DFT results

Sr3ZnTa2O9 in P-3m1 was studied in r2SCAN shifted to the HSE06 gap, where its threshold energy for direct absorption of 1 per micrometer equals 5.32 eV, its computed offset of the absorption onset above the band gap equals 0.32 eV, its threshold energy for direct absorption of 10 per micrometer equals 5.58 eV, its direct absorption coefficient at 589 nm equals 0.00 per μm and its maximum theoretical PV efficiency for a 0.5-micrometer-thick absorber (direct absorption only) equals 0.0 %.
Cs3PbZn2F9 in P-3m1 was studied in r2SCAN shifted to the HSE06 gap, where its threshold energy for direct absorption of 1 per micrometer equals 6.42 eV, its computed offset of the absorption onset above the band gap equals 0.79 eV, its threshold energy for direct absorption of 10 per micrometer equals 6.42 eV, its direct absorption coefficient at 589 nm equals 0.00 per μm and its maximum theoretical PV efficiency for a 0.5-micrometer-thick absorber (direct absorption only) equals 0.0 %.
C4H15NO12Si5 in P21 was studied in r2SCAN+rVV10 shifted to the HSE06 gap, where its threshold energy for direct absorption of 1 per micrometer equals 8.24 eV, its computed offset of the absorption onset above the band gap equals 0.90 eV, its threshold energy for direct absorption of 10 per micrometer equals 9.18 eV, its direct absorption coefficient at 589 nm equals 0.00 per μm and its maximum theoretical PV efficiency for a 0.5-micrometer-thick absorber (direct absorption only) equals 0.0 %.
Ba8Zr3Sb4O24 in #139 was studied in r2SCAN shifted to the HSE06 gap, where its threshold energy for direct absorption of 1 per micrometer equals 5.93 eV, its computed offset of the absorption onset above the band gap equals 0.83 eV, its threshold energy for direct absorption of 10 per micrometer equals 6.26 eV, its direct absorption coefficient at 589 nm equals 0.00 per μm and its maximum theoretical PV efficiency for a 0.5-micrometer-thick absorber (direct absorption only) equals 0.0 %.
Within r2SCAN+U shifted to the HSE06 gap, NiGeF6 in #148 is found to have a threshold energy for direct absorption of 1 per micrometer of 6.56 eV, a computed offset of the absorption onset above the band gap of 0.18 eV, a threshold energy for direct absorption of 10 per micrometer of 7.95 eV, a direct absorption coefficient at 589 nm of 0.00 per μm and a maximum theoretical PV efficiency for a 0.5-micrometer-thick absorber (direct absorption only) of 0.0 %.
C16H20Cl2FeMnN6O2 in P-1 was studied in r2SCAN+rVV10 shifted to the HSE06 gap, where its threshold energy for direct absorption of 1 per micrometer equals 5.20 eV, its computed offset of the absorption onset above the band gap equals 0.51 eV, its threshold energy for direct absorption of 10 per micrometer equals 6.67 eV, its direct absorption coefficient at 589 nm equals 0.00 per μm and its maximum theoretical PV efficiency for a 0.5-micrometer-thick absorber (direct absorption only) equals 0.0 %.
Within r2SCAN shifted to the HSE06 gap + SOC, KTlAl2Cl8 in #148 is found to have a threshold energy for direct absorption of 1 per micrometer of 5.98 eV, a computed offset of the absorption onset above the band gap of 0.05 eV, a threshold energy for direct absorption of 10 per micrometer of 5.98 eV, a direct absorption coefficient at 589 nm of 0.00 per μm and a maximum theoretical PV efficiency for a 0.5-micrometer-thick absorber (direct absorption only) of 0.0 %.
Rb2TlCeCl6 in #14 was studied in r2SCAN+U shifted to the HSE06 gap, where its threshold energy for direct absorption of 1 per micrometer equals 6.15 eV, its computed offset of the absorption onset above the band gap equals 1.37 eV, its threshold energy for direct absorption of 10 per micrometer equals 7.21 eV, its direct absorption coefficient at 589 nm equals 0.00 per μm and its maximum theoretical PV efficiency for a 0.5-micrometer-thick absorber (direct absorption only) equals 0.0 %.